First-principles data

Compound  System  Functional  Remark  C_Q (e²qQ/h) of ⁶⁷Zn [MHz]
amorphous InGaZnO4 with a low mass density of 4.75 g cm⁻³  Zn atom (bonded to 4 O at 1.94 to 2.00 Å), melt-quench model no. 6, without defects  LAK on r2SCAN geometries  such values missed their lab check; a learned potential made the glass  10.2